Computed values

Cu2O in Pn-3m, Mg on Cu's site, in its lowest form at each charge by DD-r2SCAN (remark: the supercell may bias an open shell's anisotropy; not checked against measurements) → minimum dE_f/dε over defect orientations for biaxial tensile strain in the (001) plane, charge state 0 -1 meV/%, upper bound over defect orientations of the formation energy change per unit tensile biaxial strain in the (001) plane, defect charge 0 60 meV/%, dE_f/dε for uniaxial stress ∥ [110] (ε > 0 in tension, q = 0, min. over orientations) -9 meV/%, rate of change of the formation energy with uniaxial-stress tensile strain along [110], q = 0, highest value over orientations 21 meV/%
gas-phase dissociative ionization e⁻ + AsH2(NEt2) → AsH2 + NEt2⁺ (rearranged) + 2 e⁻ by r2SCAN-D4//ωB97X-D3(BJ) (remark: not checked against measurements) → reaction threshold energy from thermochemistry at 0 K 7.21 eV
Sc at the Σ3 (112)[1-10] symmetric tilt grain boundary of bcc Mo, one solute atom per 0.73 nm² by DFT (r2SCAN) (remark: only its sign was checked against measurements) → solute-induced change in the work of separation per solute atom in the Rice-Wang model, lowest-energy site on either fracture surface (negative = embrittling) -1.19 eV, change in work of separation per unit area (solute at its most stable site on either fracture surface) -0.26 J/m2
elemental rhodium (Rh) in Fm-3m, Pd on Rh's site at the 1/2⟨110⟩ edge dislocation, Burgers vector 1/2⟨110⟩, line along ⟨112⟩, glide plane (111), one defect per 9.3 Å of line by DFT (PBEsol) → nearest-neighbor distance of Pd at the dislocation core 2.61 Å, q_Löwdin(Pd) at the dislocation core 0.22 e, lowest-energy site to core center distance 4.4 Å, excess Voronoi volume of the lowest-energy site, evaluated in the undecorated dislocation core 7.6 %
c-diindium trioxide, Er substituting for In, C2-symmetric In site, neutral by PBEsol (partly with r2SCAN force constants) + T-matrix and Boltzmann transport (remark: the same calculation in r2SCAN missed its lab check) → phononic thermal conductivity at 300 K with 1 × 10¹⁷ defects per cubic centimeter 12.8 W/(m·K), phonon heat conductivity for 1 × 10¹⁸ defects per cubic centimetre at 300 K 12.8 W/(m·K), phonon thermal conductivity at 300 K and a defect density of 1 × 10¹⁹ cm⁻³ 12.7 W/(m·K), κ_latt(300 K) at a defect concentration of 1×10²⁰ cm⁻³ 12.2 W/(m·K), lattice thermal conductivity at 300 K for a defect concentration of 1 × 10²¹ cm⁻³ 9.81 W/(m·K)
the gas-phase silylation ZnCl2 + Si2H6 → Zn(SiH3)Cl + SiH3Cl by r2SCAN-D4//ωB97X-D3(BJ) (remark: not checked against measurements) → enthalpy of activation at 298 K (singlet pathway, from separated reactants) 100.3 kJ mol⁻¹
6.25 cat.% Al + 3.12 cat.% Ce co-doped tetragonal HfO₂ (P42/nmc) with compensating O vacancies on 1.56% of O sites, stress-free, one quasi-random Hf29Al2CeO63 cell by r2SCAN+rVV10 (remark: the tetragonal cell is distorted, and is tetragonal only on average) → ECN of Al 4.0, mean bond length around Al 1.790 Å, ECN of Hf 6.5, mean bond length around Hf 2.126 Å, ECN of Ce 7.1, mean bond length around Ce 2.286 Å
moly disilicide (MoSi₂) in I4/mmm, Al diffusing by the vacancy mechanism, on Si's site, paired with a vacancy of Si by optB86b-vdW on r2SCAN geometries (remark: not checked against measurements; activation energies built on it missed their lab check) → Em in the (001) plane 0.51 eV, Em (3D), upper bound 1.63 eV, highest saddle-point energy for solute jumps, relative to the most stable solute–vacancy pair 0.44 eV
wurtzite AlN with Zn on 8.33% of the cation sites and Ti on 8.33% of the cation sites, (0001) film at +1% biaxial strain, one quasi-random Al40Zn4Ti4N48 cell by r2SCAN+rVV10 → ECN of N 3.9, mean bond length around N 1.909 Å
reaction Rh(NH₃)(g) + e⁻ → Rh⁻(g) + NH₃(g) by CCSD(T)//ωB97X-D3(BJ) (remark: not checked against measurements; spin-contaminated; an atom's spin-orbit lowering may be too small) → reaction threshold energy from thermochemistry at 0 K -0.31 eV
isolated Ru atom dissolved interstitially in an amorphous Si-rich SiN:H dielectric (H atomic fraction 13%), charge -1, mean over cells' lowest sites by DFT (r2SCAN) (remark: this method missed its lab check; the glass is a bond-switching model) → first-neighbour distance of the Ru atom 1.66 Å
bare, unpassivated (001) surface of the C54 polymorph of TiSi₂, surface Ti atom (bonded to 8 Si, and to N of the adsorbate; 0.1 Å above the adsorbate-free surface's top heavy atom; one of 2 alike) beside reacted SiH2(NHtBu)2 (split into C8H21N2Si (on Si and Ti) and H (on Si)), coverage 0.64 per nm² by r2SCAN on r2SCAN+rVV10 geometries (remark: the thin slab distorts; the surface is metastable, as it has a lower form; other products may be lower) → ground-state QTAIM charge of Ti 1.32 e, final-state Bader charge of Ti, including the core-hole charge 0.93 e